{"compound": "isolated neutral Sr–Cs atom pair", "system": "lowest electronic state found, classical scattering by the repulsive part of the potential, by centre-of-mass energy", "method": "scalar-relativistic PBE0", "remark": "not checked against measurements", "momentum-transfer cross section at 100 eV [Å²]": 6.18, "momentum-transfer cross section at 300 eV [Å²]": 3.66, "momentum-transfer cross section at 1000 eV [Å²]": 1.91, "momentum-transfer cross section at 3000 eV [Å²]": 1.01}
{"compound": "OH-terminated amorphous Al₂O₃ (7.2 OH nm⁻²)", "system": "reaction [C2H5O]* + Mo(CO)6 → [C2H5O]Mo(CO)5* + CO at a full inhibitor layer of ethanol (bound by EtOH + OH* → C2H5O* + H2O; 5.4 per nm²), 1.11 nm² cell, gas at 10 Pa", "method": "transition-state theory on HSE06-D3(BJ)//r2SCAN+rVV10", "remark": "not checked against measurements; one patch of a glass that a learned potential made; the slab has a lower form; with estimated vibrations", "Arrhenius activation energy of the reaction from the adsorbed state at 250 °C [eV]": 1.83, "base-10 logarithm of the unimolecular rate constant from the adsorbed state in s⁻¹ at 250 °C": -5.3, "decadic logarithm of the reverse reaction rate constant, k in s⁻¹, at 250 °C": 12.5, "log10 of the reaction probability at 250 °C": -17.1}
{"compound": "the gas-phase dissociation HfClBr → HfCl + Br", "method": "B2GP-PLYP-D3(BJ)//ωB97X-D3(BJ)", "remark": "not checked against measurements; spin-contaminated", "bond dissociation energy (BDE) at 0 K [eV]": 4.60}
{"compound": "Si(111) with a single hydrogen atom chemisorbed on each first-layer silicon atom", "system": "etch step (*Si)GeH2(OH) → *SiH + GeH(OH)(g) (GeH(OH) leaving), 1.15 nm² cell", "method": "r2SCAN+rVV10", "remark": "its k-points omit Γ, so the gap may be too wide", "vacuum-referenced energy of the slab's lowest unoccupied state after reaction and desorption of any volatile product [eV]": -3.62}
{"compound": "gas-phase dissociative electron attachment e⁻ + ZrCl3(OPh) → ZrCl2(OPh)⁻ + Cl", "method": "PBE0-D3(BJ)//ωB97X-D3(BJ)", "remark": "not checked against measurements", "thermodynamic energy threshold E_thr at 0 K [eV]": 3.90}
{"compound": "the aqueous equilibrium [Zn(NO3)(H2O)5]⁺ ⇌ [Zn(NO3)(OH)(H2O)3] + H2O + H⁺", "system": "ligand, in any protonation state: nitrate", "method": "DLPNO-CCSD(T)/CBS//B3LYP-D4 plus ωB97M-V/SMD solvation with no outer waters and a literature proton hydration energy", "remark": "the same calculation in ωB97M-V/SMD missed its lab check; the method's mean absolute error on like measurements is 4.4 log units", "acid dissociation exponent at 25 °C": 7.4}
{"compound": "adsorbate-free Ru(0001)", "system": "Ru atom (in C10H9Ru; bonded to 8 C, and to 3 Ru of the surface) of reacted RuCp2 (split into C10H9Ru (on Ru) and H (on Ru)), coverage 0.99 per nm²", "method": "PBEsol ΔSCF on r2SCAN+rVV10 geometries", "remark": "its lab check passed, but had no case like this; other products may be lower; less sure for a transition metal in a compound", "Ru 3d5/2 core-level binding energy (CLBE, Fermi-level reference, aligned to one measured peak) [eV]": 280.04, "ΔE_B(Ru 3d5/2) relative to the substrate line [eV]": 0.04}
{"compound": "ZnInGaO₄", "space_group": "R3m, rhombohedral", "system": "gallium monovacancy (V_Ga), ordered model, charge -3, no free-carrier scattering, 1e20 defects/cm³", "method": "r2SCAN + T-matrix and Boltzmann transport", "remark": "this method missed its lab check on dopants that give free carriers; the defect's scattering is probably a little low; the real, disordered material conducts heat much less well; a lower structure may have been missed; this charge state may not be the stable one", "300 K lattice thermal conductivity k_⊥c [W/(m K)]": 18.3, "lattice contribution to the thermal conductivity in the c direction at 300 K [W/(m K)]": 14.8}